Calculated properties

At the r2SCAN + SOC level, Co₂La₃Y₂ (space group C2/m) shows an Y orbital magnetic moment (spin quantization axis along [0.29 0 1]) of -0.009 Bohr magnetons, a Co orbital magnetic moment (spin quantization axis along [0.29 0 1]) of 0.062 Bohr magnetons and a m_orb(Y) for M ∥ b of -0.008 Bohr magnetons. At the r2SCAN + SOC level, K₃LiNiO₄ (space group C2/c) shows a Ni orbital magnetic moment (spin quantization axis along [1 0 0.54]) of 0.082 Bohr magnetons and a Ni orbital magnetic moment (spin quantization axis along [−0.03 0 1]) of 0.053 Bohr magnetons. At the r2SCAN + SOC level, CrO₆TaY (space group P3̄1c) shows an orbital magnetic moment of chromium with spins along [1 1̄ 0] of -0.036 Bohr magnetons. According to r2SCAN + SOC, LaCrGa5 (space group P4/mmm) has an orbital moment of Cr for a-axis magnetisation of -0.017 Bohr magnetons.